- Si(100)-(2×1), with one H on each dimer atom, etch step (*Si)2(*SiH)SiF + HF(g) → (*Si)2SiF2 + *SiH2 (HF breaking the Si-Si dimer bond), 1.18 nm² cell: transition-state theory on rev-vdW-DF2//r2SCAN+rVV10 (remark: r2SCAN+rVV10 missed its lab check on barriers) log10 of the rate of crossing the barrier in s⁻¹ (from the gas at 1 Torr, per free site, 25 °C) -14.1, log10 of the rate of crossing the barrier in s⁻¹ (from the gas at 1 Torr, per free site, 250 °C) -6.7, log10 of the rate of crossing the barrier in s⁻¹ (from the gas at 1 Torr, per free site, 600 °C) -2.6, log10 of the rate constant of crossing the barrier in s⁻¹ (from the adsorbed state, 25 °C) -9.7, log10 of the rate constant of crossing the barrier in s⁻¹ (from the adsorbed state, 250 °C) -0.2, log10 of the rate constant of crossing the barrier in s⁻¹ (from the adsorbed state, 600 °C) 4.9